DFT (r2SCAN) gives tetragonal AcNbO4 (space group No. 88) an electrons per atom (filled shells, Ac 6d) of 1.0, a band centre from the valence band top (filled shells, Ac 6d) of -2.41 eV, an electrons per atom (filled shells, Ac 5f) of 0.4, a band centre from the valence band top (filled shells, Ac 5f) of -1.78 eV, an electrons per atom (filled shells, Nb 4d) of 2.6 and a band centre from the valence band top (filled shells, Nb 4d) of -2.85 eV.